DFT results

Within LAK on r²SCAN geometries, an O atom (bonded to 3 In and 1 Zn; 3.45 Å from the defect) at an O vacancy holding two H (charge +2; as one H on metal and a hydroxyl; the missing O was bonded to 2 In and 1 Ga; nearest metals Ga at 1.8 Å, In at 2.0 Å, In at 2.3 Å, In at 3.2 Å and In at 3.5 Å) in non-crystalline In–Ga–Zn oxide with [In]:[Ga]:[Zn] = 10:1:1 (remark: such values missed their lab check; a learned potential made the glass; the sign means little, as η is near 1) is found to have a C_Q (e²qQ/h) of ¹⁷O of 2.24 MHz.
An O atom (bonded to 2 In and 1 Ga; 3.88 Å from the defect) at an O vacancy holding two H (charge +2; as one H on metal and a hydroxyl; the missing O was bonded to 1 In and 2 Ga; nearest metals Ga at 1.8 Å, Ga at 2.0 Å, In at 2.6 Å, In at 3.3 Å and In at 3.3 Å) in amorphous InGaO_x (In/Ga = 2/1) was studied in DFT-r2SCAN (remark: such values missed their lab check; a learned potential made the glass; includes a lasting rearrangement of the glass), where its C_Q (e²qQ/h) of ¹⁷O equals 5.95 MHz and its η (EFG) equals 0.06.